[r²SCAN+U] NaNpO2(CO3) in #31: Np magnetic moment = 1.56 μ_B
[DFT-r2SCAN] K3SrAc2O6 in #12: Ac magnetic moment = 0.03 μ_B
[DFT-r2SCAN] Ce6Pd6P17 in #217: Ce magnetic moment = 1.00 μ_B
[DFT-r2SCAN] TlVPS5 in C2/m: V magnetic moment = 1.05 μ_B
[r²SCAN+rVV10] C16H30NiO6 in P-1: Ni magnetic moment = 1.65 μ_B
[r²SCAN+rVV10] Na2CrSbTe4 in #10: Cr magnetic moment = 3.25 μ_B
[DFT-r2SCAN] Mn3Co4Ge in #139: Co magnetic moment = 1.08 μ_B, Ge magnetic moment = -0.07 μ_B
[r²SCAN+U] TlMnMoF6 in #163: Mn magnetic moment = 4.29 μ_B, Mo magnetic moment = 1.77 μ_B, F magnetic moment = 0.05 μ_B
[r²SCAN+rVV10] Co(BrO4)2·6H2O in #164: Co magnetic moment = 2.62 μ_B
[DFT-r2SCAN] YSc2Ga in #123: Y magnetic moment = 0.09 μ_B, Sc magnetic moment = 0.08 μ_B
[DFT-r2SCAN] K4PtO4 in #87: Pt magnetic moment = 0.65 μ_B, O magnetic moment = 0.26 μ_B
[DFT-r2SCAN] Ti2TaMo in #216: Ta magnetic moment = 0.13 μ_B, Mo magnetic moment = -0.28 μ_B
[r²SCAN+U] VP2O7 in #2: V magnetic moment = 0.81 μ_B
[DFT-r2SCAN] NiRh2IrAl4 in #166: Ni magnetic moment = 0.52 μ_B, Rh magnetic moment = 0.24 μ_B, Ir magnetic moment = 0.10 μ_B
[r²SCAN+U] K3Tl3NiF8 in #166: Ni magnetic moment = 1.76 μ_B
[DFT-r2SCAN] Zr4Mn2In5 in #10: Mn magnetic moment = 3.14 μ_B